DFT results

| Crystal | System | Theory | Remark | Largest harmonic wavenumber of the hydrogen vibrations [cm⁻¹] | net charge on H by Bader partitioning [e] |
|---|---|---|---|---|---|
| V_O+H complex in a-InTiO with In:Ti = 5:1 | total charge -1, r(H–Ti) = 1.88 Å, r(H–In) = 1.89 Å, r(H···O) = 2.35 Å to the nearest O | r²SCAN | a learned potential made the glass; this method's wavenumbers just missed their lab check | 1424 | -0.49 |